Calculated properties

According to TM, HfVS3Te [P3m1] (+3% biaxial strain in the (0001) plane) has a D(E) averaged from about 0.2 eV below to about 0.2 eV above EF of 0.404 states/eV per atom, a spin polarisation near the Fermi level of 79.91 % and a largest local magnetic moment (spin contribution) of 1.362 μB. According to GGA-PBEsol, SrPdCu₄ [P6̄m2, hexagonal] ((0001) biaxial strain, ε∥ = +1.5%, ε⊥ = 0) (remark: doubtful: the k-mesh, or the interpolation on it, may be too coarse) has a D(E) averaged from about 0.2 eV below to about 0.2 eV above EF of 0.298 states/eV per atom. According to r²SCAN+rVV10, 1T-VSeS has a D(E) averaged from about 0.2 eV below to about 0.2 eV above EF of 0.807 states/eV per atom, an avg. Fermi velocity vF of 2.787 10⁵ m/s, a Hill shear modulus of 31.56 GPa, a Hill Young's modulus EH of 77.01 GPa, an elastic stiffness c11 of 165.2 GPa and an elastic stiffness c12 of 30.47 GPa. At the DFT-LDA level, Co4Rh [I4/m] (at 8 GPa) shows a D(E) averaged from about 0.2 eV below to about 0.2 eV above EF of 1.829 states/eV per atom, a spin polarisation near the Fermi level of 2.18 % and a largest local magnetic moment (spin contribution) of 1.335 μB. According to HSE12s, Nb₂MoRu [P4/mmm, tetragonal] has a D(E) averaged from about 0.2 eV below to about 0.2 eV above EF of 0.281 states/eV per atom. At the rMS-RPBEl level, Ir7Sn [Fm-3m] (remark: doubtful) shows a D(E) averaged from about 0.2 eV below to about 0.2 eV above EF of 0.752 states/eV per atom. At the r²SCAN level, Sc₂TiO [P6₃/mmc, hexagonal] (ε_biax = -1% in the (0001) plane) shows a D(E) averaged from about 0.2 eV below to about 0.2 eV above EF of 0.802 states/eV per atom, a strain energy of 2.971 meV per atom and a mean in-plane stress σ∥ (positive = tensile) of -2.800 GPa. At the LAK level, Ni₄Cu₃Zn [I4/mmm, tetragonal] (remark: doubtful: the average over energy may be far from the value at the Fermi level itself, and can even change the other way) shows a D(E) averaged from about 0.2 eV below to about 0.2 eV above EF of 1.179 states/eV per atom. At the SCAN+rVV10 level, RuNi2Si4 [R-3m] shows a D(E) averaged from about 0.2 eV below to about 0.2 eV above EF of 0.420 states/eV per atom. According to r²SCAN, Hf₃NbCN₂ [Imm2, orthorhombic] (+0.5% strain applied along the [001] axis) has a D(E) averaged from about 0.2 eV below to about 0.2 eV above EF of 0.399 states/eV per atom, a strain energy of 0.350 meV per atom and a uniaxial stress σ (positive in tension) of 1.899 GPa. At the r²SCAN level, NiS₂ [Pnnm, orthorhombic] shows a D(E) averaged from about 0.2 eV below to about 0.2 eV above EF of 0.766 states/eV per atom. According to TASK, fluorite-type NpH₂ (remark: not the ground state) has a D(E) averaged from about 0.2 eV below to about 0.2 eV above EF of 1.124 states/eV per atom, an avg. Fermi velocity vF of 1.746 10⁵ m/s, a spin polarisation near the Fermi level of 77.82 % and a largest local magnetic moment (spin contribution) of 4.007 μB. At the HSE level, NbO [P6̄m2, hexagonal] shows a D(E) averaged from about 0.2 eV below to about 0.2 eV above EF of 0.356 states/eV per atom and an avg. Fermi velocity vF of 8.275 10⁵ m/s. According to r²SCAN+rVV10, Ga2B2N3As [P3m1] (at 2 GPa) has a D(E) averaged from about 0.2 eV below to about 0.2 eV above EF of 0.221 states/eV per atom. According to HSE, MgLa₃Ru [Pm3̄m, cubic] has a D(E) averaged from about 0.2 eV below to about 0.2 eV above EF of 0.597 states/eV per atom. At the HSE level, Ti₂ZrC [P6₃/mmc, hexagonal] shows a D(E) averaged from about 0.2 eV below to about 0.2 eV above EF of 0.430 states/eV per atom. According to HSE, Fe₃Pt₄In [Pmmm, orthorhombic] (keeping the Fe₃Pt₄Al lattice) has a D(E) averaged from about 0.2 eV below to about 0.2 eV above EF of 0.265 states/eV per atom, a spin polarisation near the Fermi level of -29.15 % and a largest local magnetic moment (spin contribution) of 3.489 μB. At the DFT-LDA level, PdAl₂ [Fm3̄m, cubic] (at a pressure of 4 GPa) shows a D(E) averaged from about 0.2 eV below to about 0.2 eV above EF of 0.373 states/eV per atom and an avg. Fermi velocity vF of 10.72 10⁵ m/s. At the GGA-PBEsol level, Ba2CaNbS6 [C2/m] (at 4 GPa) shows a D(E) averaged from about 0.2 eV below to about 0.2 eV above EF of 0.363 states/eV per atom. At the HSEsol level, TiNiCu₄Al₂ [Pmmm, orthorhombic] shows a D(E) averaged from about 0.2 eV below to about 0.2 eV above EF of 0.401 states/eV per atom. According to r²SCAN+rVV10, Au₂Ag₂Ga [P4/mbm, tetragonal] (-2% strain applied along the [110] axis) has a D(E) averaged from about 0.2 eV below to about 0.2 eV above EF of 0.299 states/eV per atom. At the MS-B86bl level, Au₃BiSe₄ [C2/m, monoclinic] shows a D(E) averaged from about 0.2 eV below to about 0.2 eV above EF of 0.252 states/eV per atom. According to r²SCAN, KLaNb₂O₆ [I4̄2m, tetragonal] has a D(E) averaged from about 0.2 eV below to about 0.2 eV above EF of 0.281 states/eV per atom. At the r²SCAN level, Ir₃GaB [R3̄m, rhombohedral] shows a D(E) averaged from about 0.2 eV below to about 0.2 eV above EF of 0.689 states/eV per atom.